r²SCAN run on tetragonal CaFeN (space group No. 131) finished: volume = 15.6 Å^3/atom
r²SCAN run on tetragonal Co2Mn10S7 (space group No. 115) finished: volume = 18.6 Å^3/atom